PBE run on ordered Sn0.1875Si0.3125Ge0.5 (space group Pmm2, no. 25) finished: calculated HOMO-LUMO gap = 0.000 eV
SevenNet-l3i5 (machine-learned potential) run on γ-Ta2Ba4O9 (space group P6_3/m, no. 176), strontium dopant on a barium site (site 3 of 3), 1 in every 8 substituted finished: energy of substitution = -0.63 eV
PBE run on tetragonal WSi2, (001) surface, t_film = 3.9 Å finished: density of states N(E) averaged over approximately E_F ± 0.2 eV = 1.063 states/eV per atom
HSE06 run on ordered AlP0.2As0.6Sb0.2 (space group R3m, no. 160), (11-20) surface, t_film = 8.1 Å finished: calculated E_gap = 1.60 eV